MoSeTe [No. 164] by PBEsol => effective mass of electrons 0.59 mₑ
GaB3As4 [P-43m] by r2SCAN => effective mass of electrons 0.26 mₑ
Sr2HfSnO6 [No. 53] by PBE => effective mass of electrons 0.39 mₑ
BaSrAu4O8 [No. 82] by PBE+D3 => effective mass of electrons 2.52 mₑ
B2O3 [No. 167], freestanding sheet, layer count 4 by rev-vdW-DF2 => effective mass of electrons 0.57 mₑ
MgCdCr4Se8 [No. 216] by PBE (remark: doubtful) => effective mass of electrons 0.48 mₑ
MgCdHgZnTe4 [No. 5] by PBEsol+D3(BJ) => effective mass of electrons 0.08 mₑ
InOCl [No. 59], freestanding sheet, layer count 2 by PBE+D3 => effective mass of electrons 0.34 mₑ